First-principles data

According to DFT-PBEsol, ordered Ge₀.₁₂₅Si₀.₈₇₅ [P-4m2] has a softest optical mode frequency at q = 0 (negative if unstable) of 101.3 cm-1.

At the DFT-PBEsol level, Si₃As₄ [P-43m] (-4.5% uniaxial strain along [111]) shows a softest optical mode frequency at q = 0 (negative if unstable) of 85.95 cm-1.